Calculated properties

ZnCu2O4 in I41/amd, No. 141, point defect Cd(Zn), sublattice concentration 1/4; r2SCAN (remark: not the ground state); net spin moment of the cell: 16 μB; largest spin moment on one atom: 1.029 μB
KNO2 (010) surface in P21/c, No. 14, 4.8 Å thick layer; HSE06; calculated smallest direct gap: 4.766 eV
InAl4N5 in I-4; r2SCAN; mean electron mass: 0.28 electron masses
Zr3CN2 in P-6m2, No. 187, point defect Va(Zr)⁰ (site 3 of 4), 36 atoms/cell; BEEF-vdW; density of states within about 0.4 eV of the Fermi level: 0.326 states/eV per atom
BaBi2O6 in Fddd, W substituting for Bi, 1 in 8; r2SCAN; lattice constant a: 7.927 Å; lattice constant b: 8.107 Å; lattice constant c: 19.29 Å; mean distance from the doped site to its 6 nearest neighbours: 1.934 Å; change in volume per atom: -0.810 %
GaFeKH6 in C2, No. 5; r2SCAN; mean electron mass: 1.29 electron masses
Sn4In3AgBa2 in P-4m2, No. 115, point defect Ag(In)⁰ (5-fold site), 30-atom simulation cell, with respect to the elemental phases; PBEsol (remark: doubtful); defect formation energy: -0.5 eV
W2MoS4Te2 in Cm; r2SCAN; calculated band gap: 0.9 eV